We ran DFT-r2SCAN on As4SSc5 (Immm) and found that its elongation ratio of the Wulff shape is 1.01, its flatness of the equilibrium crystal shape is 1.001, its area-averaged γ of the equilibrium crystal shape (ECS) is 0.70 J/m2, its formation energy of a 5 nm nanoparticle is -1.591 eV atom⁻¹ and its sphericity (Wulff construction) is 0.81.
When Ni13Pd2 (P-1) is calculated with DFT-r2SCAN, the elongation ratio of the Wulff shape is 1.1, the flatness of the equilibrium crystal shape is 1.04, the area-averaged γ of the equilibrium crystal shape (ECS) is 2.033 J/m2 and the formation energy of a 5 nm nanoparticle is 0.287 eV atom⁻¹.
We ran r²SCAN+rVV10 on antiperovskite OPbSr3 and found that its elongation ratio of the Wulff shape is 1, its flatness of the equilibrium crystal shape is 1, its fraction of the Wulff shape covered by the predominant {hkl} family is 55 %, its area-averaged γ of the equilibrium crystal shape (ECS) is 0.86 J/m2, its formation energy of a 5 nm nanoparticle is -1.522 eV atom⁻¹ and its sphericity (Wulff construction) is 0.961.
We ran r²SCAN+rVV10 on famatinite (Cu3S4Sb) and found that its elongation ratio of the Wulff shape is 1, its flatness of the equilibrium crystal shape is 1.04, its fraction of the Wulff shape covered by the predominant {hkl} family is 48 %, its area-averaged γ of the equilibrium crystal shape (ECS) is 0.49 J/m2, its formation energy of a 5 nm nanoparticle is -0.234 eV atom⁻¹ and its sphericity (Wulff construction) is 0.93.